First-principles data

trigonal SnHfWS$_{6}$ in P3m1, No. 156 was studied in rMS-RPBEl (remark: doubtful: it includes the strain energy of another functional's geometry), where its ΔH$_{f}$ equals -0.64 eV atom⁻¹.
rhombohedral NaScBi$_{2}$O$_{6}$ in R3, No. 146 was studied in HSE06, where its ΔH$_{f}$ equals -1.77 eV atom⁻¹.
Within PBEsol, rhombohedral HfSn$_{5}$N$_{8}$ in R$\bar{3}$m, No. 166 is found to have a ΔH$_{f}$ of -0.20 eV atom⁻¹.
Within LDA, SrIrRhO6 in P-31c (remark: doubtful: it includes the strain energy of another functional's geometry) is found to have a ΔH$_{f}$ of -1.70 eV atom⁻¹.
Within HSE06, V7Ru in Im-3m is found to have a ΔH$_{f}$ of -0.22 eV atom⁻¹.
Within MACE-MPA-0 (machine-learned potential), tetragonal MnFe$_{2}$PdNi$_{2}$ in P4mm, No. 99 is found to have a ΔH$_{f}$ of -0.03 eV atom⁻¹.
Within PBEsol, orthorhombic ZnHg$_{4}$STe$_{4}$ in Imm2, No. 44 is found to have a ΔH$_{f}$ of -0.20 eV atom⁻¹.
orthorhombic V$_{2}$FeNi$_{5}$ in Cmmm, No. 65 was studied in MACE-MPA-0 (machine-learned potential), where its ΔH$_{f}$ equals -0.20 eV atom⁻¹.
Cu2WO5 in C2/m was studied in r²SCAN, where its ΔH$_{f}$ equals -1.45 eV atom⁻¹.
trigonal Na$_{2}$MnF$_{6}$ in P$\bar{3}$1m, No. 162 was studied in HSE06 (remark: doubtful: it includes the strain energy of another functional's geometry), where its ΔH$_{f}$ equals -2.71 eV atom⁻¹.
Al2In4SbPAs4 in Cm was studied in MACE-MPA-0 (machine-learned potential), where its ΔH$_{f}$ equals -0.28 eV atom⁻¹.
Within PET-MAD-S 1.6 (machine-learned potential), monoclinic Pb$_{5}$S$_{2}$Se$_{2}$Te in C2/m, No. 12 is found to have a ΔH$_{f}$ of -0.64 eV atom⁻¹.
La2YMn4Sn4 in No. 71 was studied in PET-OMat-S (machine-learned potential) (remark: not the ground state), where its ΔH$_{f}$ equals -0.33 eV atom⁻¹.
Within MS2, tetragonal NaAlS$_{2}$ in I$\bar{4}$2d, No. 122 (remark: doubtful: it includes the strain energy of another functional's geometry) is found to have a ΔH$_{f}$ of -1.36 eV atom⁻¹.
Within revTPSS, monoclinic ordered ScSi$_{1.25}$Ge$_{0.75}$ in Cm, No. 8 (remark: doubtful: it includes the strain energy of another functional's geometry) is found to have a ΔH$_{f}$ of -0.65 eV atom⁻¹.
Within r²SCAN, tetragonal CrCo$_{2}$PdN in P4/mmm, No. 123 (remark: doubtful) is found to have a ΔH$_{f}$ of -0.12 eV atom⁻¹.
WMo2O8 in P-3m1 was studied in LDA (remark: doubtful: it includes the strain energy of another functional's geometry), where its ΔH$_{f}$ equals -2.25 eV atom⁻¹.
Within optPBE-vdW, trigonal BaHfAs$_{2}$O$_{8}$ in P$\bar{3}$m1, No. 164 is found to have a ΔH$_{f}$ of -2.35 eV atom⁻¹.
Within r²SCAN, monoclinic Ca$_{4}$SnGeSe$_{6}$ in C2/m, No. 12 is found to have a ΔH$_{f}$ of -1.61 eV atom⁻¹.
Within PET-OMat-S (machine-learned potential), cubic Cd$_{3}$GeTe$_{4}$ in Pm$\bar{3}$m, No. 221 is found to have a ΔH$_{f}$ of -0.23 eV atom⁻¹.
Within SevenNet-l3i5 (machine-learned potential), rhombohedral Pb$_{4}$CaTe$_{5}$ in R$\bar{3}$m, No. 166 is found to have a ΔH$_{f}$ of -0.66 eV atom⁻¹.
Within r²SCAN, Ti2TaMoNi2 in P4mm is found to have a ΔH$_{f}$ of -0.23 eV atom⁻¹.
orthorhombic ThOF$_{2}$ in Pmmn, No. 59 was studied in SCAN, where its ΔH$_{f}$ equals -4.29 eV atom⁻¹. In the lab, ThOF2 (phase not stated) shows a formation enthalpy of -1665.2 kJ/mol (298 K).
Within LDA, Zr4FeCu3 in P4/mmm (remark: doubtful: it includes the strain energy of another functional's geometry) is found to have a ΔH$_{f}$ of -0.12 eV atom⁻¹.
Cd6Zn4Se2TeS7 in Pm was studied in PBEsol, where its ΔH$_{f}$ equals -0.58 eV atom⁻¹.
Ti2CrPt9 in P4/mmm was studied in TM (remark: doubtful: it includes the strain energy of another functional's geometry), where its ΔH$_{f}$ equals -0.66 eV atom⁻¹.
orthorhombic RbAu$_{2}$PSe$_{4}$ in I222, No. 23 was studied in r2SCAN+SOC, where its ΔH$_{f}$ equals -0.43 eV atom⁻¹.
Within r2SCAN+rVV10, monoclinic PbBiTe$_{3}$ in P2$_{1}$/m, No. 11 is found to have a ΔH$_{f}$ of -0.25 eV atom⁻¹.
Within PBEsol, orthorhombic MgLa$_{2}$O$_{4}$ in Cmce, No. 64 is found to have a ΔH$_{f}$ of -3.28 eV atom⁻¹.
Within MACE-MPA-0 (machine-learned potential), tetragonal Zr$_{3}$V$_{2}$C$_{3}$N$_{2}$ in I4/mmm, No. 139 is found to have a ΔH$_{f}$ of -0.95 eV atom⁻¹.
Within LDA, tetragonal FeCo$_{5}$Mg$_{2}$ in I4/mmm, No. 139 is found to have a ΔH$_{f}$ of 0.10 eV atom⁻¹.
V2GaCl6 in C2/m was studied in r2SCAN+rVV10, where its ΔH$_{f}$ equals -1.49 eV atom⁻¹.